DFT results

We ran r²SCAN with HSE06 band edges on F on O's site in GeAt4O12 (P-1) (site 2i at 0.27 0.11 0.55) and found that its unpaired electrons (charge +1) is 0.00, its unpaired electrons (charge 0) is 1 and its unpaired electrons (charge -1) is 0.00.
We ran r²SCAN with HSE06 band edges on a substitutional vanadium impurity at the magnesium site in Mg₂Si₂AsP₃ (C2) and found that its unpaired electrons (charge +1) is 2 and its unpaired electrons (charge 0) is 3.
When the Alᵢ defect in rhombohedral perovskite lanthanum aluminium oxide is calculated with r²SCAN with HSE06 band edges (remark: further charges may be stable), the unpaired electrons (charge +3) is 0.00 and the unpaired electrons (charge +2) is 1.
When the V_Sn defect in Ca₂Al₂Sn₂O₉ (Pbcn) is calculated with r²SCAN with HSE06 band edges (remark: further charges may be stable), the unpaired electrons (charge +2) is 0.00, the unpaired electrons (charge +1) is 1, the unpaired electrons (charge 0) is 0.00, the unpaired electrons (charge -3) is 1 and the unpaired electrons (charge -4) is 0.00.
When the V_Cl defect in Ba(NO₃)Cl (Pnma) is calculated with r²SCAN with HSE06 band edges, the unpaired electrons (charge +1) is 0.00 and the unpaired electrons (charge 0) is 1.
We ran r²SCAN with HSE06 band edges on the V_O defect in Na₂Ga₂GeO₆ (C2/m) (Wyckoff position 8j (0.22, 0.16, 0.69)) (remark: further charges may be stable) and found that its unpaired electrons (charge +2) is 0.00, its unpaired electrons (charge +1) is 1 and its unpaired electrons (charge 0) is 0.00.
We ran r²SCAN with HSE06 band edges on Co on Mg's site in wolframite-type MgMoO4 (P2/c) (remark: further charges may be stable) and found that its unpaired electrons (charge +3) is 2, its unpaired electrons (charge +1) is 4 and its unpaired electrons (charge 0) is 3.
We ran r²SCAN+rVV10 with HSE06 band edges on the Pb_Na defect in Na₂PbI₄ (Cmmm) and found that its unpaired electrons (charge +1) is 0.00, its unpaired electrons (charge 0) is 1, its unpaired electrons (charge -1) is 0.00, its unpaired electrons (charge -2) is 1 and its unpaired electrons (charge -3) is 0.00.